compound  symmetry  theory  near-Fermi-level density of states (DOS, window half-width ≈ 0.2 eV) [states/eV per atom]
Nb2CSSe  P3m1  TM  0.236